First-principles data

W8Ru in I4/mmm; PET-MAD-S 1.6 (machine-learned potential) (remark: without LO-TO splitting); highest zone-center phonon frequency 225 cm⁻¹
Ga3Al5N7P in P3m1, neutral P-on-Ga antisite (site 3 of 3), 48-atom cell, from the pure elements; SCAN+rVV10 (remark: doubtful: it includes the strain energy of another functional's geometry); formation energy 3.23 eV